Computed values

HSE06 ΔSCF on r²SCAN+rVV10 geometries gives a surface Al atom (bonded to 3 O, and to I of the adsorbate; 0.4 Å above the adsorbate-free surface's top heavy atom; one of 3 alike) beside intact adsorbed HfI4 on clean α-Al2O3(0001) surface (surface coverage 0.73 nm⁻²) (remark: its lab check passed, but had no case like this; at best metastable, as a reacted form is lower) an Al 2p3/2 CLS relative to the substrate component of 0.24 eV. RPBE ΔSCF on r²SCAN+rVV10 geometries gives a C atom (bonded to 2 H and 2 C) of intact adsorbed (2,4-dimethylpentadienyl)(ethylcyclopentadienyl)ruthenium on pristine Ru(0001) (surface coverage 0.99 nm⁻²) (remark: not checked against measurements; partly dissociated, with a bond stretched by over 18%; the hole is probably overscreened in this small cell; a charge-transfer final state, so the main line may lie higher) a core-level C 1s binding-energy shift (relative to C bonded to 2 H and 2 C in gaseous Ru(EtCp)(dmpd), after adding the adsorbate-free surface's work function) of -0.19 eV. scalar-relativistic PBE0 gives an isolated pair of neutral Mg and P atoms (lowest electronic state found, relative to the separate atoms) (remark: not checked against measurements) an interaction energy at a separation of 1.5 Å of 8.771 eV, an interaction energy at a separation of 1.6 Å of 5.744 eV, an interaction energy at a separation of 1.8 Å of 1.929 eV, an interaction energy at a separation of 2 Å of 0.192 eV and an interaction energy at a separation of 2.2 Å of -0.422 eV. r²SCAN + SOC gives breithauptite (NiSb) in P63/mmc (r2SCAN structure) a ρ₀λ product along a (constant mean free path approximation) of 10.0 ×10⁻¹⁶ Ω m², a ρλ along the c axis at constant λ of 10.7 ×10⁻¹⁶ Ω m² and a resistivity-mean free path product ρλ in the constant-λ approximation (from the orientationally averaged conductivity) of 10.2 ×10⁻¹⁶ Ω m². DD-r²SCAN predicts that the As_{Ge}–P_{Ge} pair in Ge (lowest-energy configuration for each charge state) (remark: the pair may not be bound) has a trap level E_t − E_v (+2/+1) of 0.08 eV, a pressure derivative of the (+2/+1) level position above the valence-band maximum of 6 meV/GPa and a pressure dependence of the (+2/+1) level depth below E_C, d(E_C − E_T)/dP of 42 meV/GPa. RPBE predicts that the Σ67 (972)[-111] symmetric tilt grain boundary in bcc W (remark: the same calculation in r2SCAN missed its lab check) has a specific grain boundary energy of 2.345 J m⁻². HISS + transition-state theory with r²SCAN prefactors predicts that H interstitial defect in a low-density amorphous InGaZnO4 network (4.75 g cm⁻³) (averaged across sites) (remark: a learned potential made the glass; not checked against measurements; in r2SCAN it would probably ionise first at some sites) has a log10(rate/s⁻¹) at T = 100 °C, metal-bound H hopping to another metal by the lowest-barrier path, charge -1 of 2.8, a log10(rate/s⁻¹) at T = 250 °C, metal-bound H hopping to another metal by the lowest-barrier path, charge -1 of 5.7 and a log10(rate/s⁻¹) at T = 400 °C, metal-bound H hopping to another metal by the lowest-barrier path, charge -1 of 7.3. TASK on r²SCAN geometries predicts that 3C-SiC (F-43m) with Te on 3.12% of the C sites (1.5×10²¹ cm⁻³) (periodic array of neutral dopants, at the undoped r2SCAN lattice, no spin-orbit coupling) (remark: not checked against measurements) has an impurity scattering potential for electrons (rms matrix element times cell volume) at q = 1.44 Å⁻¹ and 0.00 eV from the conduction band edge of 210 eV Å³. harmonic transition-state theory on r²SCAN+rVV10//rev-vdW-DF2 predicts that the reaction Rh(C2H4)2(acac)* + H* → Rh(C2H4)2* + Hacac* on Rh(111) (Hacac: acetylacetone (enol), acac: acetylacetonate) (remark: the same calculation in rev-vdW-DF2 missed its lab check on barriers; only an estimate, as no saddle converged; the slab's lower magnetic state isn't used) has a log10 of the forward rate constant in site⁻¹ s⁻¹ at 200 °C and unit coverages of 2.6, a log10 of the forward rate constant in site⁻¹ s⁻¹ at 300 °C and unit coverages of 4.8, a log10 of the forward rate constant in site⁻¹ s⁻¹ at 400 °C and unit coverages of 6.3 and a lg(k_rev/s⁻¹) at 300 °C, site-normalised, unit coverages of 5.8. transition-state theory on ωB97M-V//PBE0-D3(BJ) predicts that the gas-phase reaction PI3 + NH3 → PI2(NH2) + HI (remark: not checked against measurements; the barrier from the reactants' complex may be much higher) has a log10 of the pseudo-first-order rate coefficient (s⁻¹) at 200 °C under 100 Pa of the co-reactant of -0.8, a log10 of the pseudo-first-order rate coefficient (s⁻¹) at 300 °C under 100 Pa of the co-reactant of -0.2 and a log10 of the pseudo-first-order rate coefficient (s⁻¹) at 400 °C under 100 Pa of the co-reactant of 0.3. r²SCAN+rVV10 gives a freestanding (110)-oriented HfO2 thin film 8 cation layers thick, cut from the ferroelectric orthorhombic Pca2_1 phase (polar axis along c, 2 O per surface replaced by 2 F each, per 36 Å² cell) (remark: not checked against measurements) a relative polar displacement (film center/bulk, along P_bulk) of 89 %, an in-plane cation–anion polar displacement magnitude δ_∥ at the film center of 0.256 Å and a size of the out-of-plane polar shift between the cation and anion sublattices in the middle of the film of 0.000 Å. r²SCAN-D4//PBE0-D3(BJ) predicts that the gas-phase reaction Al(CH3CH(CH2)CH3)F2 → Al(CH3CH(CH2)CH3)F + F (remark: not checked against measurements) has a ΔH_r(T = 298 K) of 646.8 kJ/mol.